Ti2HF (P-4m2) by MACE-MPA-0 (machine-learned potential) (remark: doubtful: it relaxed to a cell whose proportions differ from the given one's by over 8%) => lowest optical-branch frequency at the BZ center (negative for an imaginary mode) 179.0 1/cm
AsIn2N (Pmn21) by GGA-PBE => cell volume per atom 21.8 Å³/atom
AsGa3In2P4 (Imm2), -1.6% biaxial strain parallel to (010) by revPBE => calculated E_gap 0.98 eV
cubic Br6Cs2Sn by GGA-PBE => modulus of rigidity (Hill average) 4.52 GPa, Young's modulus (Voigt–Reuss–Hill average) 11.48 GPa, C11 12.80 GPa, C12 6.09 GPa, C44 5.51 GPa
GeO2Sn (P21/m) by SCAN (remark: doubtful: it includes the strain energy of another functional's geometry) => formation energy per atom -1.24 eV/atom
Ge3N8Si3 (Pm) by GGA-PBEsol => cell volume per atom 11.6 Å³/atom
Au2BiGaNd2 (P-6m2) by r2SCAN meta-GGA => Fermi-level density of states 1.512 states/eV per atom, spin polarization near the Fermi level 76.12 %, largest local spin magnetic moment μ_spin 3.392 μB
CsPbBr2I (Amm2), +3% uniaxial strain along [100], other dimensions held by GGA-PBE => calculated minimum vertical band gap 1.544 eV